Calculated properties

MS-B86bl predicts that GaRu6Ge (space group P-6m2) has an energy of formation of 0.09 eV/atom.
PBEsol+DMFT predicts that a neutral manganese-site vacancy (next to 2 Ga, 5 Ge and 6 Mn) in GaMn4Ge3 (space group R3) (simulation box of 32 atoms) has a largest lasting moment of a d shell in the paramagnet of 1.802 μB and a largest instantaneous moment of a d shell of 2.542 μB.